First-principles data

## metal-ferroelectric-metal stack of (111)-oriented Pca2_1 Hf0.5Zr0.5O2 and Rh(111) electrodes at zero bias, 6 cation planes thick, ordered alloy, fcc Rh strained to fit the film, abrupt single-domain model, polarization counted from cubic fluorite, with 1 O added for each outermost cation at its top interface, polarized toward the top interface
LDA on r2SCAN+rVV10 geometries results
remark: not checked against measurements
shift in the top-electrode electron injection barrier, referenced to the stoichiometric interface: 0.69 eV

## a-Ta3N5, reaction Ta-N + H2 → Ta-H + H-N of one molecule with one Ta-N bond, for a single typical 2.01 Å bond, target Ta 6-fold coordinated by N, leaving N 4-fold by Ta at 87°, 94° and 152° to the bond
transition-state theory on r2SCAN+rVV10 results
remark: not checked against measurements; a learned potential made the glass; may be several orders of magnitude too high; the search is unsure in glasses with a metal; the attacked bond doesn't fully break; no tunnelling or back reaction
log10 of the first-order rate constant in s⁻¹ at 25 °C for a molecule adjacent to the bond: -14.4
log10 of the rate in s⁻¹, normalized per bond, at the equilibrium gas loading for 1 bar and 25 °C: -26.9

## hydrogen interstitial (H_i) in a-In-Sn-Zn-O with In:Sn:Zn = 4:1:1, mean over sites, EF = E_CBM, vs. ½H2
DD-PBE0 results
remark: a learned potential made the glass; not checked against measurements
charged-state formation energy (q = +1): -0.88 eV
energy of formation at charge -1, taking only the hydride form for charge -1: 1.27 eV

## bare (001) surface of monoclinic HfO2, surface Hf atom (bonded to 6 O, and to F of the adsorbate; 1.2 Å below the adsorbate-free surface's top heavy atom) beside intact adsorbed hexafluorobutadiene, adsorption density 0.95 nm⁻²
r2SCAN on r2SCAN+rVV10 geometries results
remark: the surface is metastable, as it has a lower form; at best metastable, as a reacted form is lower; a bond of the surface opens
Q_Bader of Hf (ground state): 2.64 e
q_Bader(Hf) with the core hole (hole charge included): 2.79 e